1. amorphous Al₂O₃ with a surface fluorine density of 7.2 nm⁻², surface F atom (bonded to Al, and to Hf of the adsorbate; 0.2 Å below the adsorbate-free surface's top heavy atom) beside intact adsorbed HfCl4, coverage 0.90 per nm²: HSE06 ΔSCF on r2SCAN+rVV10 geometries (remark: its lab check passed, but had no case like this; one small patch, and a learned potential made the glass; the surface is metastable, as it has a lower form; at best metastable, as a reacted form is lower) core-level F 1s binding energy (from the vacuum level of the adsorbate-free surface, calibrated to one measured line) 692.56 eV
2. hydroxylated monoclinic HfO2(-111), with 2.3 terminal OH and 2.3 bridging OH per nm², F atom (bonded to Mo; F-Mo 1.86 Å) of intact adsorbed MoF6, coverage 0.76 per nm²: r2SCAN ΔSCF on r2SCAN+rVV10 geometries (remark: its lab check passed, but had no case like this; partly dissociated, with a bond stretched by over 18%) core-level F 1s binding energy (from the vacuum level of the adsorbate-free surface, calibrated to one measured line) 689.69 eV
3. am-SiO₂ with a surface OH concentration of 4.1 per nm², F atom (bonded to Ti; accepting an H bond from O; one of 4 alike) of intact adsorbed TiF4, coverage 0.69 per nm²: PBEsol ΔSCF on r2SCAN+rVV10 geometries (remark: its lab check passed, but had no case like this; one small patch, and a learned potential made the glass; the surface is metastable, as it has a lower form) core-level F 1s binding energy (from the vacuum level of the adsorbate-free surface, calibrated to one measured line) 690.47 eV
4. clean Ru(0001), F atom (bonded to 3 Ru of the surface) of the adsorbed product of the step WF6 → WF5* + F*, coverage 0.99 per nm²: PBEsol ΔSCF on r2SCAN+rVV10 geometries (remark: its lab check passed, but had no case like this; the product may have lower forms) core-level F 1s binding energy (from the Fermi level, calibrated to one measured line) 683.27 eV
5. am-InGaZnO₄ with a surface OH concentration of 6.9 per nm², F atom (bonded to Si; F-Si 1.66 Å) of intact adsorbed SiF4, coverage 0.86 per nm²: r2SCAN ΔSCF on r2SCAN+rVV10 geometries (remark: its lab check passed, but had no case like this; one small patch, and a learned potential made the glass; the surface is metastable, as it has a lower form; a bond of the surface opens) core-level F 1s binding energy (from the vacuum level of the adsorbate-free surface, calibrated to one measured line) 691.53 eV
6. Si(111), with one H on each top Si atom, F atom (bonded to Si of the surface; one of 2 alike) of reacted ClF3 (split into ClF (with no bond to the surface) and 2 × F (on Si)), coverage 0.87 per nm²: PBEsol ΔSCF on r2SCAN+rVV10 geometries (remark: other products may be lower) core-level F 1s binding energy (from the vacuum level of the adsorbate-free surface, calibrated to one measured line) 690.06 eV
7. amorphous Si₃N₄ (NH₂: 4.3 nm⁻², NH: 4.3 nm⁻²), F atom (bonded to Si of the surface) of reacted MoF6 (split into F5Mo (on N) and F (on Si)), coverage 0.86 per nm²: PBEsol ΔSCF on r2SCAN+rVV10 geometries (remark: its lab check passed, but had no case like this; one small patch, and a learned potential made the glass; the surface is metastable, as it has a lower form; other products may be lower) core-level F 1s binding energy (from the vacuum level of the adsorbate-free surface, calibrated to one measured line) 690.19 eV
8. clean Mo(110), F atom (in F3Si; bonded to Si, and to Mo of the surface; one of 2 alike) of reacted SiF4 (split into F3Si (on Mo) and F (on Mo)), coverage 0.89 per nm²: PBEsol ΔSCF on r2SCAN+rVV10 geometries (remark: its lab check passed, but had no case like this; other products may be lower) core-level F 1s binding energy (from the Fermi level, calibrated to one measured line) 685.75 eV